First-principles data

| compound | symmetry | system | functional | remark | distance between Cl and its nearest neighbor O in the +3 charge state [angstrom] |
|---|---|---|---|---|---|
| rhombohedral lanthanum aluminium oxide | - | chlorine interstitial defect | DD-RSH-CAM | - | 1.80 |
| alpha-TeO2 | P41212 | interstitial Cl | DFT (r2SCAN) | this charge state isn't settled | 1.70 |
| bixbyite dysprosium sesquioxide | - | chlorine interstitial defect | DFT (r2SCAN) | this charge state isn't settled | 1.67 |